Calculated properties

* indium gallium oxide (amorphous, 2 In per 1 Ga), O atom (bonded to 2 In and 1 Ga; 2.58 Å from the defect) at two interstitial H from a split H2 (charge 0; as one H on metal and a hydroxyl; the metals nearest to either H are In at 1.8 Å, Ga at 2.6 Å, In at 2.7 Å, In at 2.7 Å and In at 2.8 Å): LAK on r2SCAN geometries (remark: such values missed their lab check; a learned potential made the glass) ¹⁷O quadrupolar coupling constant C_Q 4.14 MHz
* Al in place of Zr paired with a vacancy of O at the 180° domain wall on (010) in polar orthorhombic (Pca21) ZrO2, with the tetragonal pattern reversed and the polar layers in register, which is locally Pbca, charge +1, defect at (0, 0, 0) and (-0.25, -0.25, -0.25) of the non-polar parent's cell, 3-fold O site, one defect per 54 Å² of wall: r2SCAN on r2SCAN+rVV10 geometries (remark: not checked against measurements; the defect partly reverses its neighbours; the defect changes its form as the wall passes; a layer can be half reversed, so the wall's places are only nominal; a lower form, in which an atom hops or much of the host moves, isn't counted; uncorrected for its images' field, which can attract the wall) E<sub>b</sub> to the domain wall (positive if attractive) -0.084 eV
* gaseous GeCpMe3, name: (cyclopentadienyl)trimethylgermane: binary-encounter-Bethe (BEB) theory on G0W0 levels//ωB97X-D3(BJ) (remark: not checked against measurements) electron energy at the ionization cross section maximum 68 eV
* the reaction Ru(acac)2(CO)2* + H* → Ru(acac)(CO)2* + Hacac* on Ru(10-15) precovered with 8.9 H per nm², 1.69 nm² cell, Hacac: acetylacetone (enol), acac: acetylacetonate: harmonic transition-state theory on optB88-vdW//rev-vdW-DF2 (remark: the same calculation in rev-vdW-DF2 missed its lab check on clean surfaces' barriers; DFT didn't follow the whole path; may be too fast, as any rise to the separated fragments isn't counted) log10(k<sub>f</sub>/s⁻¹) at 200 °C, per site at unit coverages 1.6, log10(k<sub>f</sub>/s⁻¹) at 300 °C, per site at unit coverages 3.8, log10(k<sub>f</sub>/s⁻¹) at 400 °C, per site at unit coverages 5.3
* bulk solid HfF<sub>4</sub> (C2/c), etch reaction HfF4(s) + N2H4(g) → HfF4(N2H4)(g): HSE06-D3(BJ)//r2SCAN+rVV10 (remark: only r2SCAN+rVV10 has a lab check's verdict) ΔE<sub>rxn</sub> per atom removed (overall reaction) 1.35 eV
* H<sub>3</sub>PO<sub>4</sub>-assisted hydrolysis of the Si-O bond of SiF<sub>3</sub>-OH in aqueous solution, 3 further explicit waters, etchant at 1 mol/L, associative path: ωB97M-V/SMD//B3LYP-D4 (remark: this method missed its lab check) reactant complex (RC) electronic energy relative to infinitely separated reactants -41.2 kJ/mol, electronic energy of the Si–O bond-forming first transition state with respect to the separated reactants -26.1 kJ/mol, electronic energy of the first intermediate (adduct) relative to the separated reactants -47.9 kJ/mol, electronic energy of TS2 (2 H transfers) relative to the separated reactants -37.8 kJ/mol, ΔE<sub>el</sub>(separated reactants → adduct IM2) -59.6 kJ/mol, E<sub>el</sub>(INT3, adduct) − E<sub>el</sub>(separated reactants) -48.7 kJ/mol
* amorphous In-Ga oxide (In:Ga = 1:2), O atom (bonded to 1 In and 2 Ga; 2.32 Å from the defect) at interstitial H (charge -1; as H on metal; nearest metals Ga at 1.6 Å, Ga at 1.8 Å, Ga at 2.9 Å, Ga at 3.1 Å and In at 3.2 Å): HSE06 on r2SCAN geometries (remark: such values missed their lab check; a learned potential made the glass; usually not the lowest form at this charge; includes a lasting rearrangement of the glass) ¹⁷O quadrupolar coupling constant C_Q 6.06 MHz
* wurtzite AlN (P63mc), Ta on Al's site, charge +1, 1 unpaired electron, no free-carrier scattering, 1e20 defects/cm³: r2SCAN + T-matrix and Boltzmann transport (remark: this method missed its lab check on dopants that give free carriers; the defect's scattering is probably a little low; leaves out scattering by the defect's spin or reorientation; the force constants are rough) mean defect scattering rate of 2 THz phonons 40 ns⁻¹, mean defect scattering rate of 3 THz phonons 220 ns⁻¹, mean defect scattering rate of 4 THz phonons 190 ns⁻¹, mean defect scattering rate of 6 THz phonons 85 ns⁻¹, mean defect scattering rate of 8 THz phonons 97 ns⁻¹, mean defect scattering rate of 12 THz phonons 100 ns⁻¹